First-principles data

polar orthorhombic (Pca21) ZrO2, (011) film at -2% biaxial strain by r2SCAN+rVV10 → effective coordination number of Zr 6.8, average bond distance of Zr to its bonded neighbors 2.134 Å, effective coordination number of O 3.4, average bond distance of O to its bonded neighbors 2.133 Å
initially bare monoclinic HfO2(-111), after replacing 3.1 O per nm² by 2 Cl each, reaction O(surface) + Cl2(g) → 2 Cl(surface) + 1/2 O2(g), 1.31 nm² cell by RPBE//r2SCAN+rVV10 (remark: not checked against measurements) → mean reaction energy between zero coverage and this coverage -0.22 eV
the gas-phase reaction GeMeCl3 → GeMeCl2 + Cl by CCSD(T)//PBE0-D3(BJ) → BDE at 298 K 392.6 kJ/mol
Ir (iridium) (space group Fm$\bar{3}$m, No. 225), Au_Ir at the (111) intrinsic stacking fault by r2SCAN meta-GGA (remark: this method missed its lab check) → change in fault energy per 1% of sites, estimated for a dilute random solid solution -6.5 mJ/m²
O vacancy near the interface of monoclinic HfO$_2$(001) on amorphous SiO$_2$, 5.9 Å into the monoclinic HfO2 from interface 1, total charge 0, reaction: among the atoms of the O vacancy + H2, a step that breaks Hf-H, Hf-H and Hf-H and forms Hf-H and Hf-H by r2SCAN meta-GGA (remark: one path at one site in one model; not checked against measurements) → energy of the initial state with respect to the neutral site plus free H$_2$ -0.99 eV, E$_{FS}$ − E(site⁰) − E(H$_2$, gas) -0.89 eV
pristine (0001) facet of Ru, ordered monolayer of the sulfonic acid C12H26O3S (R-SO3H → RSO3* + ½ H2, R = dodecyl), 1-molecule cell, 3.17 molecules/nm² by rev-vdW-DF2 (remark: this kind of calculation missed its lab check; such changes were mostly too negative) → coating-induced work function change -2.48 eV
an isolated pair of neutral H and P atoms, lowest electronic state found, relative to the separate atoms by scalar-relativistic MP2 (remark: not checked against measurements) → V(r = 0.25 Å) 252.4 eV, V(r = 0.3 Å) 178.6 eV, V(r = 0.35 Å) 132.4 eV, V(r = 0.4 Å) 100.9 eV, V(r = 0.45 Å) 77.74 eV, V(r = 0.5 Å) 60.00 eV
tetragonal Hf$_{0.75}$Zr$_{0.25}$O$_2$ in P42/nmc with non-compensating O vacancies at 1.56% of the O sites, fully relaxed Hf$_{24}$Zr$_8$O$_{63}$ supercell, one special quasi-random structure by DFT-LDA (remark: the same calculation in r2SCAN+rVV10 missed its lab check; functionals disagree widely) → average clamped static dielectric constant 52.0, lowest principal static κ at fixed strain 18.8, intermediate principal clamped static permittivity ε^S 67.5, highest principal static relative permittivity at constant strain 69.7
4H-carborundum (space group P6$_3$mc, No. 186), O$_\text{i}$–Cl$_\text{C}$ complex, ground-state configuration in each charge state by HSE06 hybrid DFT (remark: not checked against measurements) → (1+/0) charge transition level above the VBM 2.62 eV, pressure coefficient of the (+1/0) charge transition level with respect to the valence band edge 3 meV/GPa, d(E$_C$ − E$_T$)/dp, +1/0 level -1 meV/GPa
pristine SrO-terminated (001) facet of SrTiO$_3$ in its tetragonal phase, etch step COF2(g) → COF (on 1 O and 2 Sr) + F (on 3 Sr and 1 Ti) (COF2 breaking its C-F bond), surface area of 1.21 nm² per cell by r2SCAN+rVV10 (remark: not checked against measurements; no saddle was found) → activation barrier relative to the initial state 0.00 eV
short-circuited ZrB$_2$(0001)/AlN(0001)/ZrB$_2$(0001) capacitor with a wurtzite film and B-terminated electrodes, abrupt single-domain model, 8 cation planes across the film, AlB$_2$-type ZrB$_2$ lattice-matched to the film by strain, polarization pointing toward higher plane numbers by r2SCAN+rVV10 (remark: not checked against measurements) → average Bader charge of the cations in cation plane 1 2.40 e, average Bader charge of the cations in cation plane 2 2.40 e, average Bader charge of the cations in cation plane 3 2.40 e, average Bader charge of the cations in cation plane 4 2.40 e, average Bader charge of the cations in cation plane 5 2.40 e, average Bader charge of the cations in cation plane 6 2.40 e
reaction iPr-dad* → CH3CH(CH3)NCHCH* + CH3CH(CH3)N* on Si-terminated NiSi2(111), iPr-dad: 1,4-diisopropyl-1,4-diazabutadiene by optB88-vdW//rev-vdW-DF2 (remark: the same calculation in rev-vdW-DF2 missed its lab check) → transition-state energy relative to the adsorbed reactant 1.46 eV, apparent activation energy relative to the gas-phase reactant -1.38 eV
the reaction Rh(CH2CHCHCH2)(Cp)* → Rh(CH2CHCCH2)(Cp)* + H* on Rh(211) precovered with 11.2 H per nm², 1.78 nm² cell by r2SCAN+rVV10//rev-vdW-DF2 (remark: the same calculation in rev-vdW-DF2 missed its lab check on clean surfaces' barriers; the slab's lower magnetic state isn't used; it binds differently on the clean surface) → difference in gas-referenced transition-state energy between the covered and clean surfaces (covered − clean) 0.45 eV
pristine tungsten (110) substrate, surface W atom (bonded to H and 10 W; level with the adsorbate-free surface's top heavy atom; one of 2 alike) beside reacted PH3 (split into HP (on W) and 2 × H (on W)), at a coverage of 0.88/nm² by r2SCAN on r2SCAN+rVV10 geometries (remark: other products may be lower) → ground-state Bader charge of W 0.13 e, final-state partial charge on W from Bader analysis, including the charge of the core hole -0.46 e
a 6-atom Rh cluster on monolayer MoTe2, unreacted with the surface by DFT (PBEsol) (remark: the same calculation in r2SCAN+rVV10 missed its lab check; rests on an intact structure that is metastable against reacting with the surface; the flat form isn't level) → energy of the heaped or upright form less the flat-lying form -0.63 eV
OH-terminated amorphous Al$_2$O$_3$ (7.2 OH nm⁻²), reaction O-H* + WCl5 → O-WCl4* + HCl at a full inhibitor layer of acetylacetone (enol) (bound by Hacac + OH* → C5H7O2* + H2O; 3.6 per nm²), at a gas pressure of 10 Pa, in a 1.11 nm² simulation cell by transition-state theory on rev-vdW-DF2//r2SCAN+rVV10 (remark: not checked against measurements; a surface atom is drawn up, over an unknown barrier; an unconfirmed saddle; one patch of a glass that a learned potential made; the slab has a lower form; with estimated vibrations) → base-10 logarithm of the per-site net rate in s⁻¹ at 250 °C, assuming no competing reactions -10.4, base-10 logarithm of the per-site net rate in s⁻¹ at 400 °C, assuming no competing reactions -8.3, base-10 logarithm of the per-site net rate in s⁻¹ at 550 °C, assuming no competing reactions -6.9